Within r²SCAN+U, MnF3 in I41/a is found to have a highest magnetic moment on any atom of 3.30 μB, a saturation magnetic polarisation Js of 0.66 T and an energy of the lowest non-ferromagnetic order relative to the ferromagnetic state of 14 meV per magnetic atom. When MnF3 (monoclinic, C2/c) is measured, the ordered moment is 4 μB (for Mn, neutron diffraction).

Within r2SCAN, La2GaGe2 in Amm2 is found to have a ΔEf of -0.9 eV atom⁻¹.

Li2S2 in Pnma, #62 was studied in r2SCAN, where its net magnetic moment μ equals 0.0 Bohr magnetons per atom.

CuAgSiS3 in P2_1, #4 was studied in r²SCANh, where its calculated VBM–CBM gap equals 2.5 eV.

Ni2Co2LaB4 in P4_2, #77 was studied in PBE, where its volumetric mass density equals 7.05 g/cm3, its cohesive energy per atom equals 5.82 eV atom⁻¹ and its DOS at the Fermi level equals 0.63 per eV per atom.

Within r²SCAN+rVV10, TiNb6C in I4/mmm is found to have a calculated VBM–CBM gap of 0.0 eV.

Within r²SCAN+U, Mn4O7 in P-1, #2 is found to have a volumetric mass density of 4.95 g/cm3 and an E_hull (compound itself excluded from the hull) of 21 meV/atom.

Zn2SiS4 in Pmn21 was studied in r²SCAN+rVV10, where its calculated VBM–CBM gap equals 3.6 eV.